Computed values

r2SCAN meta-GGA run on tetragonal InAl2PAs2 in I-4m2 (remark: doubtful) finished: electron band mass = 0.16 m_e
r2SCAN meta-GGA run on tetragonal ordered Ga0.25Al0.75N in I-42m (remark: doubtful) finished: electron band mass = 0.38 m_e
r2SCAN meta-GGA run on tetragonal BeZnS2 in P-4m2 finished: electron band mass = 0.41 m_e
RPBE run on CdTe, +1.5% equibiaxial strain in (001) finished: electron band mass = 0.07 m_e [lab value: unstrained CdTe (cubic, F-43m): electron mass 0.096 m_e]
PW91 run on antifluorite Li2Se finished: electron band mass = 0.38 m_e
DFT (PBE) run on rocksalt CaSe finished: electron band mass = 0.40 m_e
revTPSS run on Mg2SiO4 in Fd-3m finished: electron band mass = 0.37 m_e
PW91 run on 3C-SiC in F-43m finished: electron band mass = 0.29 m_e [lab value: electron mass 0.31 m_e (zincblende)]
DFT (PBEsol) run on cubic SrF2 finished: electron band mass = 0.51 m_e
DFT (PBEsol) run on tetragonal ordered In0.5Sc0.5N in P-4m2 finished: electron band mass = 0.27 m_e
DFT (PBEsol) run on trigonal BeCdSSe in P3m1, -1.5% equibiaxial strain in (0001) finished: electron band mass = 0.14 m_e
DFT (PBE) run on tetragonal BPS4 in I-4 finished: electron band mass = 2.71 m_e
r2SCAN meta-GGA run on zincblende SnC in F-43m finished: electron band mass = 0.08 m_e
r2SCAN meta-GGA run on cristobalite-type BPO4 in I-4 finished: electron band mass = 0.56 m_e
PBE+D3(BJ) run on tetragonal ordered AlP0.5As0.5 in P-4m2, -1% equibiaxial strain in (001) finished: electron band mass = 0.30 m_e
DFT (PBEsol) run on Ga2YN3 in I-4m2 finished: electron band mass = 0.18 m_e
DFT (PBEsol) run on trigonal CaZn2P2 in P-3m1 finished: electron band mass = 0.32 m_e
DFT (PBEsol) run on trigonal AlBN2 in P3m1, under uniaxial strain of -0.75% in the [1-100] direction finished: electron band mass = 0.49 m_e
PBE+D3 run on cubic BAs in F-43m, -2.4% equibiaxial strain in (001) finished: electron band mass = 0.29 m_e
DFT (PBEsol) run on beta-cristobalite SiO2 in I-42d, at 4 GPa finished: electron band mass = 0.51 m_e [lab value: SiO2 (amorphous): electron mass 0.5 m_e (film, tunnelling effective mass, thermally grown thin oxide, Fowler-Nordheim tunnelling)]
DFT-LDA run on B2PSb in P-4m2, at 8 GPa (remark: doubtful) finished: electron band mass = 0.31 m_e
DFT (PBEsol) run on orthorhombic OsSb2 in Pnnm finished: electron band mass = 0.65 m_e
DFT-LDA run on rhombohedral GeC in R-3m finished: electron band mass = 0.31 m_e
DFT (PBEsol) run on ZnO, (0001) biaxial strain, ε_∥ = +3.6%, ε_⊥ = 0 finished: electron band mass = 0.11 m_e [lab value: unstrained ZnO (hexagonal (C6v), P63mc): electron mass 0.28 m_e (single crystal)]